{"formula": "SnGeSc4Te8", "sg": "C222", "case": "+3% biaxial strain in the (001) plane, other dimensions held", "xc": "PBE", "average nearest-neighbour interatomic distance [angstrom]": 2.949, "d_min(Ge–first shell) [angstrom]": 2.953, "distance from germanium to the furthest atom in its first coordination sphere [angstrom]": 3.158}
{"formula": "LiPdSn2", "sg": "Fm-3m", "case": "on the lattice of LiPdGa2", "xc": "PBEsol", "average nearest-neighbour interatomic distance [angstrom]": 2.639, "average nearest-neighbor distance at the 8-coordinate Sn site [angstrom]": 2.639}